1. monoclinic HfO2 [No. 14], Zr incorporated on the Hf sublattice next to an O vacancy, charge +1, spin 1/2, on the O site with 3 Hf at a mean 2.08 Å, about C1 symmetry, nucleus: O with 4 Hf at 2.10 to 2.29 Å, 6.01 Å from the atom with the most spin: hybrid DFT (HSE06) ¹⁷O principal hyperfine coupling constant (smallest in magnitude) -11.2 MHz, principal component of A(¹⁷O) with the second-largest magnitude -11.2 MHz, ¹⁷O A-tensor eigenvalue of largest magnitude -15.4 MHz, core correction A1c to the ¹⁷O Fermi-contact hyperfine coupling 0.87 MHz
2. alpha-Al2O3 [R-3c], Cd on Al's site, charge +1, spin 1, about C3 symmetry, nucleus: O with 4 Al at 1.86 to 1.98 Å, 2.6 Å from the atom with the most spin, mean of 3 alike: hybrid DFT (HSE06) ¹⁷O principal hyperfine coupling constant (smallest in magnitude) 0.69 MHz, principal component of A(¹⁷O) with the second-largest magnitude 0.73 MHz, ¹⁷O A-tensor eigenvalue of largest magnitude -8.65 MHz, core correction A1c to the ¹⁷O Fermi-contact hyperfine coupling 2.55 MHz
3. cubic Y2O3, Co incorporated on the Y sublattice, charge +2, spin 3, on the Y site with 6 O at a mean 2.28 Å, about C1 symmetry, nucleus: O with 1 Co at 1.85 Å and 3 Y at 2.41 to 2.48 Å, 1.85 Å from the atom with the most spin: hybrid DFT (HSE06) (remark: a lower, rearranged state exists) ¹⁷O principal hyperfine coupling constant (smallest in magnitude) -8.89 MHz, principal component of A(¹⁷O) with the second-largest magnitude -11.5 MHz, ¹⁷O A-tensor eigenvalue of largest magnitude -19.6 MHz, core correction A1c to the ¹⁷O Fermi-contact hyperfine coupling 9.09 MHz
4. MgO [Fm-3m], Na on Mg's site next to a vacancy of Mg, charge +1, spin 2, about C2v symmetry, nucleus: O with 4 Mg at 2.02 to 2.21 Å and 1 Na at 2.25 Å, with the most spin, mean of 2 alike: hybrid DFT (HSE06) ¹⁷O principal hyperfine coupling constant (smallest in magnitude) 18.4 MHz, principal component of A(¹⁷O) with the second-largest magnitude 19.9 MHz, ¹⁷O A-tensor eigenvalue of largest magnitude -69.3 MHz, core correction A1c to the ¹⁷O Fermi-contact hyperfine coupling 25.2 MHz
5. baddeleyite (ZrO2), Tc incorporated on the Zr sublattice, charge +2, spin 1/2, about C1 symmetry, nucleus: O with 1 Tc at 1.99 Å and 3 Zr at 2.24 to 2.44 Å, 1.99 Å from the atom with the most spin: hybrid DFT (HSE06) ¹⁷O principal hyperfine coupling constant (smallest in magnitude) 4.82 MHz, principal component of A(¹⁷O) with the second-largest magnitude 10.1 MHz, ¹⁷O A-tensor eigenvalue of largest magnitude -22.2 MHz, core correction A1c to the ¹⁷O Fermi-contact hyperfine coupling 4.61 MHz
6. rutile (TiO2), Ir incorporated on the Ti sublattice, charge 0, spin 1/2, about C2h symmetry, nucleus: O with 3 Ti at 1.94 to 1.98 Å, 4.57 Å from the atom with the most spin, mean of 4 alike: hybrid DFT (HSE06) ¹⁷O principal hyperfine coupling constant (smallest in magnitude) 0.21 MHz, principal component of A(¹⁷O) with the second-largest magnitude 0.26 MHz, ¹⁷O A-tensor eigenvalue of largest magnitude -1.03 MHz, core correction A1c to the ¹⁷O Fermi-contact hyperfine coupling 0.29 MHz
7. rutile GeO2, oxygen divacancy, charge +1, spin 1/2, about C2h symmetry, nucleus: O with 3 Ge at 1.86 to 1.87 Å, 1.86 Å from the atom with the most spin, mean of 2 alike: hybrid DFT (HSE06) ¹⁷O principal hyperfine coupling constant (smallest in magnitude) -38.4 MHz, principal component of A(¹⁷O) with the second-largest magnitude -38.6 MHz, ¹⁷O A-tensor eigenvalue of largest magnitude -60.2 MHz, core correction A1c to the ¹⁷O Fermi-contact hyperfine coupling 5.12 MHz
8. ordered Hf0.5Zr0.5O2 [No. 7], F incorporated on the O sublattice next to Ti incorporated on the Hf sublattice, polar orthorhombic phase, Hf and Zr in alternate (001) planes, charge 0, spin 1/2, on the O site with 2 Hf and 1 Zr at a mean 2.11 Å, about C1 symmetry, nucleus: O with 1 Ti at 2.08 Å, 2 Zr at 2.12 to 2.24 Å and 1 Hf at 2.22 Å, 2.08 Å from the atom with the most spin: hybrid DFT (HSE06) ¹⁷O principal hyperfine coupling constant (smallest in magnitude) -0.09 MHz, principal component of A(¹⁷O) with the second-largest magnitude 3.63 MHz, ¹⁷O A-tensor eigenvalue of largest magnitude 4.29 MHz, core correction A1c to the ¹⁷O Fermi-contact hyperfine coupling -0.64 MHz